{"formula": "Al10NbTi", "sg": "P312", "xc": "GGA-PBEsol", "E_f [eV atom⁻¹]": -0.20}
{"formula": "Sr2Ag2NiO2Se2", "sg": "I4/mmm", "xc": "r²SCAN", "remark": "doubtful", "shear modulus (VRH average) [GPa]": 40.55, "E_Hill [GPa]": 103.0, "c11 [GPa]": 147.6, "c12 [GPa]": 65.00, "c13 [GPa]": 48.17, "c33 [GPa]": 86.85}
{"formula": "Mg2Cd2STe3", "sg": "Cm", "case": "at 1.5 GPa", "xc": "HSEsol", "calculated energy band gap [eV]": 2.13}
{"formula": "CuNiSiSr", "sg": "P-6m2", "xc": "PET-OMat-S (machine-learned potential)", "minimum optical phonon frequency ω_min at the Γ point (imaginary modes negative) [cm^-1]": 46.48}
{"formula": "corundum vanadium sesquioxide", "case": "-2% isotropic strain within the (10-10) plane", "xc": "HSE", "maximum atom-resolved spin moment [μ_B]": 1.650, "experiment": "unstrained V2O3 (R-3c): ordered moment = 1.2 μB (for V)"}
{"formula": "Cu2InLaO4", "sg": "P-3m1", "case": "-3% isotropic strain within the (0001) plane", "xc": "OFR2", "energy relative to the unstrained structure [meV per atom]": 13.89, "mean in-plane stress (negative in compression) [GPa]": -5.025}
{"formula": "Li2PbF6 (lithium hexafluoroplumbate)", "sg": "P-31m", "xc": "GGA-PBEsol", "conduction-band effective mass [m₀]": 0.83}
{"formula": "TiV2Ga4", "sg": "I4/mmm", "xc": "HSE", "bulk modulus [GPa]": 146}
{"formula": "GaN2Sc", "sg": "P1", "xc": "GGA-PBEsol", "max. Γ phonon freq. (computed cell) [cm^-1]": 639.2, "energy of mixing ΔE_mix (reference states: GaN and ScN, both in space group F-43m) [meV per atom]": 67.19}
{"formula": "Ir5Ni", "sg": "P4/mmm", "xc": "r²SCAN", "minimum optical phonon frequency ω_min at the Γ point (imaginary modes negative) [cm^-1]": 81.01}
{"formula": "GaRu2Sc", "sg": "Fm-3m", "xc": "BEEF-vdW", "E_f [eV atom⁻¹]": -0.45}
{"formula": "Cd2Hg2SSe2Te", "sg": "P1", "xc": "HISS", "calculated min. direct gap [eV]": 1.099, "mh* (harmonic average over directions) [m₀]": 0.215}
{"formula": "La2OSe", "sg": "P4/mmm", "xc": "GGA-PBEsol", "average DOS within approximately ±0.4 eV of the Fermi level [states/eV per atom]": 0.534, "shear modulus (VRH average) [GPa]": 48.35, "E_Hill [GPa]": 123.7, "max. Γ phonon freq. (computed cell) [cm^-1]": 260.6, "Voigt-Reuss-Hill Poisson ratio ν_VRH": 0.279, "longitudinal sound speed in the polycrystalline material [km/s]": 4.809}
{"formula": "AgIn2LiSe4", "sg": "I-4", "case": "lattice fixed to that of NaLiIn2Se4", "xc": "r²SCAN", "minimum optical phonon frequency ω_min at the Γ point (imaginary modes negative) [cm^-1]": 43.81}
{"formula": "AgMgZn2", "sg": "I4/mmm", "xc": "GGA-PBEsol", "Debye temperature derived from elastic moduli [K]": 268.9}
{"formula": "Mg2Zn2S3O", "sg": "Cm", "xc": "GW (G0W0@PBE)", "calculated energy band gap [eV]": 2.77}